Simulation summary

Crystal, Symmetry, Functional, Result
Cu6TiTaS8, "P-4m2, tetragonal", DFT (r2SCAN), bare conduction-electron plasma energy E_p 1.57 eV; energy of the lowest plasmon mode 0.67 eV; width of the transparency window above the plasmon 0.43 eV; solar absorptivity of the opaque material 79 %; VLT (10 nm film) 84 %; width of the photon-energy range with hyperbolic dispersion 0.00 eV
bismuth telluroiodide, "P3m1, trigonal", r2SCAN+rVV10, Bi 6s electron count per atom (filled states) 2.0; occupied Bi 6s band center relative to the valence band maximum -10.46 eV; Bi 6p electron count per atom (filled states) 2.5; Te 5s electron count per atom (filled states) 1.9; occupied Te 5s band center relative to the valence band maximum -10.36 eV; Te 5p electron count per atom (filled states) 4.3
YFeGe2O7, "C2/m, monoclinic", hybrid DFT (HSE06), highest Fe on-site moment magnitude within atom-centered spheres 4.05 Bohr magnetons
RhSb3S8, "R-3m, rhombohedral", hybrid DFT (HSE06), theoretical E_g (with SOC) 0.00 eV